DFT results

[PBEsol] Si: the Si(001) surface with 1 As, 2 B and 2 H added, structure 71cfc3: energy relative to the starting structure = -4.35 eV